Q: What does DFT (r2SCAN) give for MgZn2As2 (P-3m1)?
A: The E_form is -0.44 eV/atom.